First-principles data

tetragonal ordered Hf0.5Zr0.5GeO4 (I-4), -1.5% strain along [110], no Poisson relaxation / PBE (remark: doubtful) / electron effective mass 0.81 m_e